Simulation summary

Q: What does r2SCAN + SOC give for the V-Mn-Rh compound V4Mn3Rh (space group No. 123)?
A: The magnetic anisotropy constant is 0.11 MJ/m³ and the magnetic anisotropy energy is 0.011 meV per magnetic atom.

Q: What does r2SCAN + SOC give for the Sc-Mn-Zn compound Sc6MnZn5 (space group No. 71)?
A: The magnetic anisotropy constant is 0.027 MJ/m³ and the magnetic anisotropy energy is 0.038 meV per magnetic atom.